Compound; Symmetry; System; Method; N(E) within ~0.4 eV of EF [states/eV per atom]
In2Cu3Pd3; Pmm2; Au on the Cu site (Au_{Cu}) (site 3 of 3), Au doping level: 16.7%; BLYP; 0.318